Relaxed structures from a DFT study of Sc on Hf's site near the interface of amorphous HfO2 on amorphous InGaZn4O7

They can include metastable forms and reference structures, such as a clean host or a free molecule. Learned potentials proposed many of the starting structures, and made any amorphous part.

A periodic cell (Ga11Hf39In11O157ScZn44, charge -1), relaxed in HSE06:
263
Lattice="11 0 0 0 11 0 0 0 26.5684" pbc="T T T"
O 4.39 8.607 0.13
O 10.946 7.107 0.545
O 2.942 6.479 0.656
In 1.464 2.508 0.835
O 6.773 8.952 0.909
O 9.714 9.489 0.876
Zn 0.16 10.778 1.043
Zn 7.344 7.086 1.099
O 6.165 5.533 1.317
Zn 5.908 1.773 1.408
Zn 2.861 8.365 1.441
O 1.281 4.468 1.454
O 1.86 9.959 1.499
O 5.159 10.963 1.502
In 7.982 10.492 1.565
O 10.867 1.577 2.016
Zn 4.423 6.035 1.969
Zn 3.321 0.066 2.154
Zn 10.165 7.913 2.176
O 7.828 1.416 2.278
O 2.627 1.87 2.458
Zn 5.531 9.139 2.49
O 5.412 3.202 2.587
O 8.891 4.11 2.693
Zn 6.911 4.359 2.705
Ga 9.304 2.35 2.763
O 8.43 7.231 2.779
O 4.225 7.805 2.884
Zn 1.482 5.17 3.194
O 3.462 5.409 3.599
O 7.039 9.948 3.568
Zn 0.991 1.843 3.708
In 3.744 3.204 3.724
O 0.117 6.498 3.66
O 10.255 9.166 3.919
O 3.971 10.594 4.013
In 9.039 5.699 4.125
Zn 5.771 0.204 4.414
O 1.731 3.525 4.42
Zn 8.21 8.675 4.428
O 9.961 1.876 4.5
O 7.085 4.88 4.625
Ga 3.604 7.031 4.617
O 2.183 8.358 4.582
Zn 10.137 10.939 4.73
Ga 0.4 7.947 4.772
O 5.017 2.079 5.042
O 1.268 0.307 5.09
Ga 2.729 10.034 5.171
Zn 6.369 3.365 5.505
O 8.28 7.193 5.664
O 5.04 7.386 5.71
Zn 1.045 4.689 5.89
O 10.039 4.96 5.857
Zn 9.566 3.06 6.1
Zn 6.52 6.151 6.088
O 8.883 10.413 6.105
O 2.383 6.095 6.209
O 5.991 10.844 6.398
Ga 1.188 1.357 6.642
O 0.084 7.94 6.575
O 7.769 2.419 6.731
Zn 4.677 1.327 6.782
Zn 5.304 8.958 6.836
Ga 7.67 0.507 6.941
O 0.475 3.007 6.913
O 5.349 4.509 6.892
O 3.274 9.504 6.888
In 9.455 6.581 7.324
O 2.853 1.126 7.386
Zn 10.185 9.581 7.365
Zn 3.71 5.344 7.465
Zn 2 7.695 7.545
O 0.078 0.335 7.693
O 7.614 5.556 7.982
In 6.557 3.699 8.447
O 6.265 8.351 8.43
O 5.226 2.047 8.522
Ga 2.671 10.479 8.485
O 7.673 0.272 8.746
Zn 0.631 3.912 8.712
O 10.668 5.593 8.724
O 9.362 8.413 8.733
O 3.477 6.909 8.765
O 1.431 9.139 8.826
O 2.594 4.179 8.906
Zn 3.311 2.393 9.23
Ga 0.24 0.96 9.428
Zn 5.732 0.539 9.616
In 6.749 6.513 9.615
O 4.175 10.265 9.633
Zn 4.561 8.328 9.693
O 2.042 0.821 9.806
O 10.671 2.625 9.803
In 7.691 9.374 9.83
O 5.352 4.959 10.037
In 10.903 8.982 10.271
Zn 8.26 1.388 10.421
O 7.36 3.162 10.404
In 3.293 5.574 10.419
O 10.092 10.922 10.354
Ga 10.295 5.958 10.464
O 8.45 6.134 10.869
O 6.234 8.056 10.934
O 0.534 7.177 11.017
O 6.913 0.035 11.092
O 4.04 2.162 11.066
Zn 5.556 3.398 11.374
O 8.982 8.905 11.486
In 3.3 0.052 11.557
Zn 8.462 4.292 11.625
O 3.74 7.345 11.571
O 10.48 4.595 11.703
Zn 10.779 2.654 11.773
O 1.551 9.918 11.944
O 2.43 4.755 12.149
Zn 2.025 8.062 12.107
Zn 9.472 10.667 12.236
O 9.083 1.638 12.278
Zn 2.732 2.736 12.459
Zn 8.274 7.43 12.521
Ga 5.168 8.032 12.588
O 4.732 9.825 12.586
O 1.036 1.881 12.946
Zn 6.386 10.841 12.942
Zn 0.635 5.442 13.094
O 5.179 4.044 13.19
O 6.517 7.037 13.414
O 3.734 0.975 13.467
O 8.218 4.127 13.548
O 1.439 7.176 13.712
Zn 1.035 10.982 13.745
O 6.543 1.652 13.788
Ga 8.271 2.298 13.847
Zn 3.511 5.002 13.807
O 9.518 6.719 13.883
O 10.2 10.008 13.883
Zn 6.532 5.106 13.976
Zn 10.755 8.151 14.272
O 7.16 9.601 14.268
O 2.979 3.206 14.44
O 10.977 4.358 14.643
O 4.495 8.181 14.623
Zn 4.072 10.298 14.589
Hf 4.798 2.249 14.702
O 2.198 9.768 14.897
Sc 1.135 2.729 15.02
O 9.259 1.52 15.172
Hf 9.327 5.281 15.327
Hf 2.558 7.756 15.395
Hf 8.726 10.347 15.364
O 3.087 5.804 15.508
Hf 6.509 7.848 15.509
O 0.953 0.887 15.614
O 7.277 5.911 15.612
O 4.768 0.704 16.03
O 5.107 3.8 16.053
O 0.618 7.965 16.107
O 8.441 8.369 16.121
O 8.218 3.792 16.23
O 7.533 0.463 16.569
O 10.222 10.015 16.62
Hf 1.285 10.325 16.838
O 1.845 3.341 16.868
O 5.401 6.582 17.013
O 5.825 9.115 16.96
O 9.822 6.048 17.141
Hf 8.745 2.087 17.198
Hf 3.376 4.626 17.153
O 2.892 8.747 17.18
Hf 6.602 4.721 17.36
Hf 10.077 8.059 17.434
Hf 5.843 0.066 17.663
O 1.942 0.692 18.098
O 10.241 3.516 18.068
Hf 4.467 7.921 18.173
O 10.143 1.039 18.29
O 7.246 2.842 18.311
O 2.999 6.22 18.374
Hf 0.922 2.316 18.484
O 4.894 4.25 18.513
O 0.305 9.392 18.631
O 7.678 5.808 18.754
O 8.746 8.65 18.919
O 7.476 0.25 19.026
O 4.739 9.862 18.967
O 5.089 1.476 19.216
Hf 9.552 5.096 19.184
O 2.322 3.787 19.269
O 0.328 6.858 19.368
Hf 9.359 10.6 19.548
O 5.627 7.415 19.834
Hf 4.189 3.216 20.096
Hf 1.857 5.668 20.107
Hf 7.201 1.962 20.296
Hf 7.656 7.667 20.286
O 8.639 3.617 20.375
Hf 1.051 8.745 20.352
O 0.626 1.986 20.51
O 2.391 10.287 20.562
Hf 4.35 10.947 20.556
O 10.931 4.664 20.733
O 2.736 7.563 20.675
O 8.976 1.105 20.837
O 8.981 6.388 20.933
O 10.868 10.318 21.043
O 5.902 3.387 21.115
O 3.332 1.641 21.185
O 3.596 5.002 21.208
O 8.347 9.494 21.29
O 6.153 0.498 21.431
Hf 10.009 2.718 21.552
Hf 4.69 7.354 21.668
Hf 1.573 0.697 21.816
O 4.71 9.419 21.893
O 10.951 7.967 22.064
O 6.707 7.962 22.156
O 1.401 5.915 22.324
Hf 10.226 5.871 22.453
O 7.858 2.509 22.679
O 5.755 5.865 22.659
Hf 6.594 10.016 22.705
Hf 9.878 9.839 22.833
O 10.842 1.144 22.933
O 1.754 3.259 22.974
Hf 6.55 4.044 22.966
O 1.622 9.714 23.002
O 10.306 3.918 23.186
Hf 2.974 4.68 23.151
O 8.284 5.467 23.438
O 3.568 7.242 23.365
Hf 1.543 7.701 23.44
O 4.63 3.468 23.632
O 8.28 10.859 23.559
O 2.35 0.984 23.773
O 8.835 8.246 23.781
Hf 7.107 7.056 24.089
O 5.728 0.579 24.233
Hf 0.546 2.458 24.471
O 10.974 6.714 24.477
O 6.057 8.872 24.497
Hf 7.762 1.488 24.64
O 10.775 9.658 24.733
Hf 4.057 1.867 24.842
Zn 9.141 4.116 24.878
O 2.473 5.654 24.877
O 7.179 3.558 24.966
Hf 1.832 10.422 24.984
O 9.545 2.084 25.099
O 5.594 6.112 25.262
O 2.153 8.404 25.26
Hf 3.903 7.152 25.473
O 2.398 2.883 25.59
Hf 9.852 8.083 25.631
O 3.662 0.005 25.737
O 10.992 4.095 25.724
O 8.193 6.984 25.904
O 0.817 0.868 26.044
Hf 5.558 10.169 26.052
O 7.281 0.369 26.308
Zn 5.901 4.387 26.255
O 5.102 2.587 26.367
Hf 1.085 5.636 26.39

A periodic cell (Ga11Hf39In11O157ScZn44, net moment 1 μB), relaxed in HSE06:
263
Lattice="11 0 0 0 11 0 0 0 26.5684" pbc="T T T"
O 4.38 8.612 0.119
O 10.942 7.105 0.532
O 2.935 6.48 0.645
In 1.464 2.496 0.831
O 6.773 8.96 0.889
O 9.715 9.488 0.855
Zn 0.17 10.77 1.034
Zn 7.336 7.09 1.089
O 6.161 5.534 1.313
Zn 5.899 1.777 1.398
Zn 2.849 8.37 1.414
O 1.287 4.459 1.452
In 7.986 10.5 1.541
O 5.146 10.968 1.499
O 1.846 9.951 1.553
Zn 4.41 6.021 1.946
O 10.867 1.571 2.008
Zn 3.315 0.061 2.172
Zn 10.168 7.91 2.164
O 7.821 1.414 2.277
O 2.62 1.867 2.464
Zn 5.539 9.152 2.468
O 5.403 3.205 2.583
O 8.891 4.104 2.682
Zn 6.911 4.355 2.694
Ga 9.303 2.344 2.751
O 8.431 7.224 2.769
O 4.242 7.81 2.848
Zn 1.475 5.158 3.2
O 3.455 5.425 3.607
O 7.049 9.943 3.557
Zn 0.987 1.839 3.713
In 3.738 3.205 3.724
O 0.114 6.485 3.654
O 10.262 9.149 3.909
O 3.983 10.574 4.021
In 9.044 5.684 4.115
Zn 5.784 0.213 4.388
O 1.732 3.522 4.434
Zn 8.207 8.636 4.386
O 9.963 1.865 4.49
Ga 3.657 7.072 4.548
O 7.089 4.866 4.617
O 2.195 8.328 4.6
Zn 10.138 10.924 4.703
Ga 0.404 7.928 4.767
O 5.013 2.07 5.037
O 1.269 0.29 5.101
Ga 2.732 10.019 5.173
Zn 6.36 3.359 5.49
O 8.281 7.175 5.658
O 5.054 7.383 5.69
Zn 1.041 4.657 5.924
O 10.039 4.939 5.853
Zn 9.564 3.044 6.088
Zn 6.526 6.135 6.077
O 8.911 10.427 6.11
O 2.343 6.05 6.325
O 6.017 10.851 6.382
O 0.069 7.917 6.567
Ga 1.181 1.325 6.661
O 7.768 2.416 6.739
Zn 5.363 8.98 6.747
Zn 4.669 1.305 6.77
Ga 7.691 0.507 6.938
O 0.45 2.966 6.938
O 5.361 4.505 6.894
O 3.311 9.498 6.879
In 9.466 6.543 7.313
Zn 10.182 9.556 7.344
O 2.852 1.117 7.404
Zn 3.703 5.278 7.494
Zn 1.98 7.616 7.563
O 0.127 0.269 7.74
O 7.638 5.513 7.983
O 6.349 8.33 8.347
In 6.582 3.649 8.422
O 5.241 2.014 8.513
Ga 2.677 10.437 8.464
O 7.715 0.253 8.747
Zn 0.64 3.862 8.74
O 10.654 5.535 8.745
O 9.386 8.379 8.729
O 1.481 9.056 8.837
O 2.608 4.127 8.912
O 3.505 6.87 8.871
Zn 3.323 2.34 9.229
Ga 0.271 0.898 9.473
Zn 4.644 8.334 9.452
Zn 5.779 0.51 9.585
In 6.756 6.433 9.608
O 4.224 10.238 9.57
O 2.075 0.743 9.831
In 7.701 9.326 9.787
O 10.746 2.566 9.887
O 5.363 4.88 10.023
In 10.915 8.907 10.246
Zn 8.276 1.361 10.433
O 7.378 3.117 10.4
O 10.141 10.843 10.405
In 3.317 5.474 10.457
Ga 10.279 5.883 10.485
O 6.09 7.965 10.842
O 8.43 6.089 10.896
O 0.517 7.115 11.042
O 4.043 2.108 11.075
O 6.935 10.981 11.091
Zn 5.574 3.336 11.361
O 8.919 8.835 11.473
In 3.382 10.995 11.51
Zn 8.437 4.24 11.659
O 10.438 4.536 11.748
Zn 10.813 2.603 11.864
O 1.651 9.801 11.895
O 3.716 6.911 12.047
O 2.307 4.593 12.097
Zn 2.058 7.936 12.091
Zn 9.35 10.597 12.221
O 9.092 1.601 12.297
Zn 2.732 2.64 12.51
Zn 8.265 7.367 12.545
Ga 5.168 7.962 12.524
O 4.733 9.738 12.515
Zn 6.34 10.812 12.941
O 1.018 1.777 13.125
Zn 0.612 5.431 13.103
O 5.188 4.028 13.151
O 3.796 0.938 13.463
O 6.488 7.046 13.451
Zn 1.025 10.831 13.512
O 8.205 4.105 13.59
Zn 3.517 5.092 13.617
O 1.364 7.213 13.743
O 6.569 1.626 13.793
Ga 8.296 2.273 13.873
O 9.513 6.69 13.895
O 10.193 10.01 13.86
Zn 6.498 5.078 14.05
Zn 10.7 8.149 14.314
O 7.163 9.61 14.272
O 3.011 3.229 14.443
Hf 4.838 2.29 14.692
O 0.005 4.346 14.673
O 4.462 8.365 14.74
Zn 4.041 10.356 14.674
O 2.059 9.963 14.961
Sc 1.195 2.798 15.11
O 9.318 1.508 15.194
Hf 9.323 5.259 15.34
O 3.144 5.898 15.369
Hf 2.554 7.813 15.351
Hf 8.719 10.367 15.363
Hf 6.504 7.88 15.519
O 7.295 5.938 15.643
O 5.206 3.866 15.982
O 4.768 0.768 16.058
O 0.629 8.022 16.143
O 8.45 8.389 16.117
O 8.235 3.779 16.248
O 0.969 1.242 16.403
O 7.529 0.485 16.561
O 10.233 10.044 16.601
O 1.924 3.562 16.886
Hf 1.249 10.251 16.911
O 5.338 6.575 16.99
O 5.871 9.123 17.007
Hf 3.481 4.796 17.058
O 9.826 6.058 17.134
Hf 8.744 2.071 17.237
O 2.883 8.794 17.16
Hf 6.637 4.721 17.382
Hf 10.058 8.055 17.449
Hf 5.841 0.1 17.684
O 10.268 3.539 18.069
O 2.12 0.655 18.174
Hf 4.463 7.956 18.169
O 7.256 2.876 18.332
O 10.12 1.046 18.35
Hf 0.919 2.377 18.373
O 2.994 6.268 18.358
O 4.893 4.262 18.471
O 0.328 9.386 18.627
O 7.686 5.853 18.754
O 8.748 8.675 18.921
O 7.471 0.303 19.027
O 4.719 9.896 18.957
O 5.084 1.5 19.215
Hf 9.558 5.132 19.204
O 2.273 3.775 19.335
O 0.29 6.86 19.354
Hf 9.327 10.627 19.587
O 5.612 7.436 19.819
Hf 4.165 3.237 20.066
Hf 1.837 5.663 20.107
Hf 7.191 2 20.345
Hf 7.642 7.682 20.285
O 0.627 1.974 20.436
O 8.652 3.637 20.375
Hf 1.041 8.748 20.378
O 2.366 10.329 20.49
Hf 4.345 10.969 20.559
O 10.932 4.679 20.733
O 2.713 7.581 20.674
O 8.962 1.125 20.876
O 8.969 6.403 20.936
O 10.852 10.324 21.043
O 5.874 3.429 21.101
O 3.333 1.659 21.179
O 3.589 5.041 21.194
O 8.322 9.508 21.285
O 6.142 0.508 21.431
Hf 10.056 2.731 21.514
Hf 4.671 7.356 21.66
Hf 1.566 0.723 21.785
O 4.687 9.431 21.88
O 6.688 7.973 22.147
O 10.932 7.974 22.062
O 1.385 5.925 22.315
Hf 10.202 5.879 22.471
O 7.779 2.506 22.662
O 5.737 5.884 22.655
Hf 6.566 10.024 22.71
Hf 9.852 9.844 22.828
O 10.845 1.167 22.904
O 1.729 3.268 22.946
Hf 6.518 4.059 22.972
O 1.645 9.711 22.953
Hf 2.953 4.69 23.136
O 10.283 3.919 23.169
O 8.265 5.474 23.437
O 3.554 7.248 23.356
Hf 1.529 7.708 23.435
O 4.605 3.48 23.629
O 8.261 10.861 23.558
O 2.346 0.996 23.748
O 8.819 8.251 23.773
Hf 7.092 7.065 24.086
O 5.707 0.577 24.225
Hf 0.53 2.466 24.459
O 10.955 6.714 24.463
O 6.035 8.876 24.491
Hf 7.739 1.499 24.625
O 10.783 9.648 24.697
Hf 4.041 1.874 24.837
Zn 9.124 4.119 24.876
O 2.455 5.661 24.865
Hf 1.828 10.432 24.944
O 7.168 3.565 24.965
O 9.531 2.082 25.071
O 2.147 8.418 25.248
O 5.584 6.114 25.257
Hf 3.893 7.157 25.46
O 2.377 2.89 25.578
Hf 9.844 8.085 25.623
O 3.641 0.013 25.732
O 10.971 4.098 25.714
O 8.186 6.99 25.896
O 0.811 0.86 26.026
Hf 5.542 10.178 26.045
O 7.26 0.388 26.301
Zn 5.891 4.391 26.253
O 5.085 2.594 26.361
Hf 1.077 5.625 26.389
